Compound & Case & Functional & Remark & Initial-state Zn 1s binding-energy shift (relative to its element's mean in the defect-free film) [eV] & Initial-state Zn 1s binding-energy shift (relative to the same atom without the defect) [eV] \\
\hline
InGaZnO4 (amorphous, low density, 5.24 g/cm³) & Zn atom (bonded to 4 O; 2.66 Å from the defect) at interstitial H (charge -1; as H on metal; nearest metals Ga at 1.6 Å, Ga at 1.8 Å, Ga at 2.6 Å, Zn at 2.7 Å and Zn at 3.4 Å) & r²SCAN & not checked against measurements; a learned potential made the glass; usually not the lowest form at this charge; without the cell's charged background, about 0.2 eV higher per unit of positive charge; with the core hole its sign may differ & 0.15 & -0.11 \\